DFT results

Formula  Case  Method  Remark  Energy barrier for the surface reaction from the adsorbed initial state [eV]  TS energy shift, covered minus clean surface, gas-referenced [eV]
reaction Rh(C2H4)2(Cp)* → Rh(cyclo[CCHCHCHCH])(C2H4)2* + H* on Rh(111) precovered with 7.6 CO per nm²  1.57 nm² cell  r²SCAN+rVV10//rev-vdW-DF2  the same calculation in rev-vdW-DF2 missed its lab check on clean surfaces' barriers; the slab's lower magnetic state isn't used  0.99  -0.47